Computed values

With HSE06 hybrid DFT, we obtain for an O vacancy near the interface of orthorhombic HfO2(100) on amorphous SiO2 (0.6 Å into the amorphous SiO2 from interface 1, at a site bonded to 1 Hf + 1 Si) (remark: one site in one model; the carrier is trapped on other atoms nearby; not converged with the cell's size; this method missed its lab check) a CTL (0/-2) relative to the o-HfO2 VBM of 5.39 eV, an EC − ε(0/-2) for orthorhombic HfO2 of 0.64 eV, a (0/-2) charge transition level above the VBM of amorphous SiO2 of 5.94 eV and an E_CBM(a-SiO2) − ε(0/-2) of 1.53 eV. Calculations on a missing oxygen atom near the interface of o-HfO2(100) on a-Al2O3 (interface 2, depth 3.9 Å into a-Al2O3, 3 aluminum neighbors) with HISS (remark: one site in one model; a metastable level in HSE06; the same calculation in HSE06 missed its lab check) yield a CTL (+1/0) relative to the o-HfO2 VBM of 4.23 eV.